Simulation summary

Q: What does HSE06 (relaxed in HSE06) give for oxygen interstitial defect in amorphous In-Ga-Zn oxide of metal composition In:Ga:Zn = 4:2:3 (at a site where it rests at charge 0 as a peroxide ion, with O bonded to In at 2.12 Å, In at 2.20 Å, In at 2.55 Å, and O bonded to Zn at 1.94 Å, In at 2.18 Å, Ga at 2.23 Å) (remark: a learned potential made the glass; not checked against measurements, and a related check on crystals missed; one site in one model; includes a lasting rearrangement of the glass)?
A: The (0/−) charge transition level below the CBM is 0.54 eV.